{"compound": "Rb4Au2O", "space_group": "C2/m", "system": "(010) surface, 10.8 Å film", "method": "HSE06", "surface energy [J/m²]": 0.17}
{"compound": "ScAuSnS₂Se(010) slab", "space_group": "Cmcm, #63", "system": "21.0 Å thick", "method": "HSE06", "surface energy [J/m²]": 0.16}
{"compound": "BaSr₄Zn(101) slab", "space_group": "P4/mmm, #123", "system": "11.6 Å thick", "method": "r2SCAN", "surface energy [J/m²]": 0.48}
{"compound": "MgZnO₂(100) slab", "space_group": "Pmma, #51", "system": "6.4 Å thick", "method": "MACE-MPA-0 (machine-learned potential)", "surface energy [J/m²]": 0.75}
{"compound": "WPt₅Zn₄(110) slab", "space_group": "P4/mmm, #123", "system": "5.9 Å thick", "method": "r2SCAN+rVV10", "surface energy [J/m²]": 2.36}
{"compound": "Sc3Ru2Al", "space_group": "P4/mmm", "system": "(101) surface, 12.3 Å film", "method": "HISS", "remark": "doubtful: it includes the strain energy of another functional's geometry", "surface energy [J/m²]": 2.19}
{"compound": "Ir₃Si₂(112̄0) slab", "space_group": "P3̄m1, #164", "system": "4.0 Å thick", "method": "PBEsol", "surface energy [J/m²]": 2.59}
{"compound": "ScAu₄(001) slab", "space_group": "I4/m, #87", "system": "6.0 Å thick", "method": "r2SCAN", "surface energy [J/m²]": 1.41}
{"compound": "Pd4Te", "space_group": "P-421c", "system": "(001) surface, 14.4 Å film", "method": "PBEsol", "surface energy [J/m²]": 1.26}
{"compound": "CaMg₅Cu₂(010) slab", "space_group": "Immm, #71", "system": "8.2 Å thick", "method": "HSEsol", "remark": "doubtful: it includes the strain energy of another functional's geometry", "surface energy [J/m²]": 0.81}
{"compound": "kotulskite (PdTe)", "system": "(112̄0) facet, 8.3 Å thick", "method": "LDA", "remark": "doubtful: it includes the strain energy of another functional's geometry", "surface energy [J/m²]": 0.71}
{"compound": "HfRuPtSi₂(100) slab", "space_group": "I4̄m2, #119", "system": "3.9 Å thick", "method": "WC", "remark": "doubtful: it includes the strain energy of another functional's geometry", "surface energy [J/m²]": 2.10}